Simulation summary

Calculations on CdI2-type SiS2 (P-3m1) with B3LYP yield a computed lowest direct bandgap of 3.369 eV.
With DSH, we obtain for trigonal CsPbInCl<sub>6</sub> (P312) (-0.75% (0001) biaxial strain) a computed lowest direct bandgap of 6.574 eV.
With PBEsol+DMFT, we obtain for tetragonal CoCu<sub>8</sub> (I4/mmm) a largest persistent d-electron local moment in the paramagnet of 1.261 μ_B, a largest instantaneous d-electron local moment of 1.682 μ_B and a quasiparticle mass enhancement 1/Z of 3.182.
Calculations on Ni3Ag2CuSn2 (Pm) with DFT (r2SCAN) yield an E<sub>f</sub> of 0.08 eV/atom.
Calculations on trigonal BaFeS<sub>2</sub>O<sub>8</sub> (P-3m1) (-0.75% uniaxial strain parallel to [0001]) with hybrid DFT (HSE06) yield a highest spin moment of any atom of 3.648 μ_B, an E<sub>strain</sub> of 0.150 meV/atom and a uniaxial stress (+ tensile, − compressive) of -0.440 GPa.
With EAM (force field), we obtain for CoAg5Al (I4mm) (remark: without LO-TO splitting) a highest Γ-point phonon frequency of 248 1/cm.
With r2SCAN+D3(BJ), we obtain for rhombohedral ZrSn<sub>2</sub>Se<sub>3</sub>S<sub>3</sub> (R3) a m<sub>e</sub>* of 0.54 m₀.
Calculations on hexagonal ZrScP<sub>4</sub> (P6/mmm) with DFT (PBEsol) yield a min. optical phonon freq. at Γ (imag. as negative) of 64.92 1/cm.
With DFT (PBEsol), we obtain for Nb3CoNi2Si3 (P3m1) an average volume per atom of 14.8 A^3/atom.
With DFT (PBEsol), we obtain for orthorhombic FeCo<sub>2</sub>Ni<sub>2</sub>Pt (Amm2) (Amm2 ordering, 71% unlike pairs) a density of states within about 0.4 eV of the Fermi energy of 1.044 states/eV per atom, a spin polarisation of the electronic states near the Fermi level of -51.59 %, a highest spin moment of any atom of 2.703 μ_B and a relative energy E<sub>rel</sub> (reference: Cm ordering) of 7.365 meV/atom.
Calculations on tetragonal Ti<sub>4</sub>CoHg (P4/mmm) with MACE-MPA-0 (machine-learned potential) (remark: without LO-TO splitting) yield a highest Γ-point phonon frequency of 290 1/cm.
With DFT (r2SCAN), we obtain for trigonal Ta<sub>2</sub>TiSiC<sub>4</sub> (P3m1) (-2% (10-10) biaxial strain) a density of states within about 0.2 eV of the Fermi energy of 0.396 states/eV per atom, an E<sub>strain</sub> of 9.759 meV/atom and a half-trace of the in-plane stress tensor (compression negative) of -6.250 GPa.